Simulation summary

crystal; space group; case; theory; remark; result; observed
orpiment (As₂S₃); -; no spin; r2SCAN+rVV10; -; "density ρ 3.46 g/cm³; crystal binding energy relative to isolated atoms 3.24 eV/atom"; "As2S3 (orpiment, P21/c): density 3.49 g/cm³ (from X-ray cell); As2S3 (phase not stated): cohesive energy 3.32 eV per atom (heats of formation)"
tetragonal lutetium cobalt carbide LuCoC; P4/mmm; -; PBEsol+DMFT at 600 K with a fixed double counting; -; proportion of states on the magnetic ions at the poorer edge of the DMFT band gap, defined as 0 if the gap is absent or set by a broad band 0.00 %; -
orthorhombic lanthanum gallium phosphide LaGa₂P₃; Cmc2₁; -; r2SCAN+rVV10; -; magnetic moment per atom 0.00 μB/atom; -
orthorhombic intermetallic TiCr₂Ir₃; Cmcm; -; r2SCAN; -; "maximum local moment m_max 2.65 μB; saturation magnetisation μ_0M_s 0.00 T; magnitude of the spin polarisation P at the Fermi energy 0.00 %; lowest energy among non-FM spin configurations, referenced to FM -196.7 meV per magnetic atom"; -
monoclinic iron molybdenum fluoride FeMoF₆; P2/m; -; r2SCAN+U; -; "shear modulus 27 GPa; E 64 GPa"; -
orthorhombic CaCO₃(010); C222₁; -; r2SCAN; perhaps lowered by a distortion; surface energy γ 0.31 J m⁻²; CaCO3 (R-3c): surface energy 0.23 J/m² (single crystal, 298 K)
monoclinic Ti₆CN₃; P2₁/m; -; r2SCAN; -; "shear modulus 121 GPa; E 306 GPa"; -
trigonal chromium nitride Cr₂N; P-31m; -; r2SCAN; -; magnetic moment per atom 0.00 μB/atom; -
hexagonal tantalum nitride Ta₃N₂; P6₃/mcm; -; r2SCAN; -; magnetic moment per atom 0.00 μB/atom; -
orthorhombic SbC₂N₂F₅; Cmcm; -; derived from diffusion Monte Carlo on cohesion (with LDA's fixed nodes) and from the RPA on formation and cohesion (on r2SCAN's orbitals); -; cohesive-energy deficit in the random-phase approximation (RPA) 0.29 eV/atom; -
triclinic Sr₄Y₂(Se₂)(P₂Se₆)Se₄; P-1; -; r2SCAN; -; magnetic moment per atom 0.00 μB/atom; -
OsSe6; P21; -; r2SCAN+rVV10; -; "density ρ 6.40 g/cm³; formation energy ΔEcp relative to the most competing phases 62 meV per atom; crystal binding energy relative to isolated atoms 3.61 eV/atom; Fermi-level density of states 0.21 per eV per atom"; -
orthorhombic intermetallic Y₃MgSn₂; Pnma; -; r2SCAN; -; "density ρ 5.36 g/cm³; formation energy ΔEcp relative to the most competing phases 92 meV per atom; crystal binding energy relative to isolated atoms 4.09 eV/atom; Fermi-level density of states 0.47 per eV per atom"; -
LiB2C5N; Pnma; -; r2SCAN; -; bulk elastic modulus 131 GPa; -
orthorhombic zinc tin antimonide Zn₂SnSb₂(041); Cmcm; -; r2SCAN+rVV10; -; surface energy γ 0.53 J m⁻²; -
orthorhombic BaZnSbTe₄; Cmce; -; r2SCAN; -; calculated band-gap energy 0.52 eV; -
tetragonal intermetallic Ag₂PdAl; P4/nmm; -; r2SCAN; -; "density ρ 9.12 g/cm³; formation energy ΔEcp relative to the most competing phases 129 meV per atom; crystal binding energy relative to isolated atoms 3.69 eV/atom; Fermi-level density of states 0.30 per eV per atom"; -
monoclinic intermetallic CoNiPd₂; P2/m; -; r2SCAN; -; "maximum local moment m_max 2.20 μB; saturation magnetisation μ_0M_s 0.75 T; magnitude of the spin polarisation P at the Fermi energy 65 %; lowest energy among non-FM spin configurations, referenced to FM 12 meV per magnetic atom"; -
monoclinic intermetallic Re₂Ru₃Os₂Ir₅; Pm; -; r2SCAN; -; bulk elastic modulus 388 GPa; -
HoTi3Sn; I4/mmm; -; r2SCAN; -; atomic volume 21.3 Å³/atom; -
orthorhombic indium osmium oxide InOsO₄; Pnc2; -; r2SCAN; -; magnetic moment per atom 0.00 μB/atom; -
rhombohedral nickel chromium ruthenium oxide Ni₂CrRuO₆; R-3; -; r2SCAN+U; -; "maximum local moment m_max 2.34 μB; saturation magnetisation μ_0M_s 0.46 T; lowest energy among non-FM spin configurations, referenced to FM -144 meV per magnetic atom"; -
trigonal intermetallic Nb₄V₃Mn₁₁; P-3m1; -; r2SCAN; -; formation enthalpy -0.01 eV/atom; -
rhombohedral yttrium nitride Y₅N₄; R-3m; -; r2SCAN; -; formation enthalpy -1.73 eV/atom; -